DFT results

[evGW@r2SCAN] AgInSrSSe2 [Cmcm]: calculated minimum direct energy gap = 1.389 eV
[CAM-B3LYP] CB4Cl6O [R3m], sheared by +4.5% between the [11-20] and [0001] axes: calculated minimum direct energy gap = 8.600 eV